Simulation summary

B on Al's site next to Mg on Al's site in wurtzite AlN in P63mc (charge -1, atom: B with 4 N at 1.59 to 1.73 Å, part of the defect) was studied in HSE06 ΔSCF on r²SCAN geometries (remark: such values missed their lab check, which had only other elements), where its B 1s BE shift referenced to the boron-on-aluminum defect with charge 0 equals -0.61 eV. A B atom (in BCl2; bonded to 2 Cl, and to N of the surface) of the adsorbed product of the step N-H* + BCl3 → N-BCl2* + HCl on TiN(111), with a full layer of NH in the places of the next N (coverage 1.08 per nm²) was studied in PBEsol ΔSCF on r²SCAN+rVV10 geometries (remark: not checked against measurements; an idealized termination; the product may have lower forms), where its B 1s BE shift from B with 3 bonded Cl neighbors in BCl₃ vapor (WF of the adsorbate-free surface added) equals -5.94 eV. A B atom (in B2H5; bonded to 3 H and B, and to N of the surface; B-B 1.85 Å, B-surface N 1.59 Å) of reacted B2H6 (split into B2H5 (on N and Si) and H (on Si)) on bare β-Si3N4(0001) (coverage 0.67 per nm²) was studied in HSE06 ΔSCF on r²SCAN+rVV10 geometries (remark: not checked against measurements; the surface is metastable, as it has a lower form; other products may be lower), where its ΔBE(B 1s) vs. B bonded to 4 H and B in B₂H₆(g) equals -1.17 eV. Be on B's site next to a vacancy of N in h-BN in P63/mmc (at the measured lattice, charge -2, atom: B with 2 N at 1.51 to 1.58 Å, 1 B at 1.92 Å and 1 Be at 2.10 Å, 1.2 Å from the defect) was studied in PBEsol ΔSCF on r²SCAN geometries (remark: such values missed their lab check, which had only other elements), where its binding-energy shift of the B 1s photoemission peak from its position in the defect-free material equals -3.11 eV.